First-principles data

Calculations on CH3N(CH)NH2 adsorbed on the Ru (0001) facet with RPBE//rev-vdW-DF2 (remark: the same calculation in rev-vdW-DF2 missed its lab check) yield a formation energy referenced to gas-phase CH4, NH3 and H2 of 3.97 eV. With HISS, we obtain for Cl on O's site in amorphous InGaZnO4 of low density (5.24 g/cm³) (at an O site originally bonded to Zn at 1.99 Å, Zn at 2.00 Å, In at 2.05 Å, In at 2.16 Å, Fermi level at the conduction band minimum, against ½Cl2 and ½O2) (remark: a learned potential made the glass; not checked against measurements; one site in one model; includes a lasting rearrangement of the glass) a defect formation energy, q = +1 of 1.77 eV.